Formula; Symmetry; Case; Method; Remark; Calculated band-gap energy [eV]; experiment
Ga₂AlBN₄; R3m, No. 160; -; GGA-PBEsol; -; 2.8; -
Hf₂FePd₉; P-3m1, No. 164; -; GGA-PBEsol; not the ground state; 0.0; -
W₃Ir; Pm-3n, No. 223; -; TPSS; -; 0.0; W3Ir (phase not stated): band gap = 0 eV (a metal, no gap)
BiSc₃In₂N₆; P3m1, No. 156; -; GW (G0W0@HSE06); -; 1.6; -
La₂NbAsO₈; I-4m2, No. 119; -; HSE06; -; 6.0; -
cubic BP; -; +2% [110] uniaxial strain, lateral dimensions fixed; HSE06; -; 1.8; unstrained BP (adamantine, F-43m): band gap = 2.0 eV (300 K)
cubic antiperovskite Sr3GeO; Pm-3m; on the lattice of Sr3SnO; r²SCAN; -; 0.2; -
Ca3Cu2Zn2P4; P-3m1; -4.5% uniaxial strain along [0001]; GGA-PBEsol; doubtful: the gap is so narrow that the bands may be crossed or inverted; 0.0; -
Ba2Zn4AlGaGe2; Amm2; on the lattice of Ba2Zn4AlGaSn2; GGA-PBEsol; -; 0.0; -
MnTe; F-43m, No. 216; -; r²SCAN; not the ground state; 0.7; MnTe (zincblende, F-43m): band gap = 3.2 eV (film, metastable, MBE-grown)
AgAuIn₂Te₄; Fmm2, No. 42; -; DD-r2SCANH; -; 1.9; -
cubic Laves phase LuIr₂; -; -; r²SCAN; -; 0.0; band gap = 0 eV (C15, a metal, no gap)
Ag2InAlSe4; I-4; -; PBE0-1/3; -; 2.8; -
ScIn₂N₃; P-3m1, No. 164; (0001)-plane biaxial strain: -1.5%; PBE0; -; 3.0; -
Sr₂Cr₃As₂O₂; I-4m2, No. 119; 4 GPa; GGA-PBEsol; -; 0.0; -
Cs₂MgC₂O₆; R-3m, No. 166; -; GW (G0W0@PBEsol); -; 5.4; -